Calculated properties

Task: estimate the HSE06 result for a Si dangling bond (backed by three N) with As in place of the Si near the interface of Si3N4 on the polar faces of GaN (5.1 Å into the amorphous Si3N4 from interface 2, the N face, (000-1), of GaN against Si3N4) (remark: one site in one model; not checked against measurements).
Answer: passivation reaction energy (negative if exothermic) exchanging atoms with grey As and Si (Fermi level at mid-gap of GaN) 0.91 eV